FKNb4O5 (P4/mmm), B-for-O substitution (BO) (4-fold site), 20% B
functional: LDA
mean density of states in a window of roughly ±0.4 eV centred on E_F: 0.426 states/eV per atom

IrO4Rh (Cmmm), neutral missing Ir atom (VIr), 24-atom cell
functional: revPBE
mean density of states in a window of roughly ±0.4 eV centred on E_F: 0.666 states/eV per atom

FeNi2 (I4/mmm), Co-for-Fe substitution (CoFe), 20% Co
functional: PBE
mean density of states in a window of roughly ±0.4 eV centred on E_F: 0.941 states/eV per atom
electron spin polarization in an energy window around E_F: -52.78 %
total magnetization of the cell: 18.35 μ_B
max. atomic spin moment m_s: 2.682 μ_B

AlBNSb (R3m)
functional: PBEsol
mean density of states in a window of roughly ±0.4 eV centred on E_F: 0.154 states/eV per atom

MoS4Zr (P-6m2)
functional: PBE+D3(BJ)
remark: doubtful
mean density of states in a window of roughly ±0.4 eV centred on E_F: 0.188 states/eV per atom

ordered Ba0.5Sr0.5Si2 (P2/m), K-for-Ba substitution (KBa), 1 in 4
functional: PBEsol
mean density of states in a window of roughly ±0.4 eV centred on E_F: 0.287 states/eV per atom

ordered In0.5Al0.5Te (R-3m), neutral antisite Al on the Te sublattice (AlTe), 28-atom cell
functional: PBE
mean density of states in a window of roughly ±0.4 eV centred on E_F: 0.248 states/eV per atom

C4HfNb2V (R3m)
functional: LDA
mean density of states in a window of roughly ±0.4 eV centred on E_F: 0.397 states/eV per atom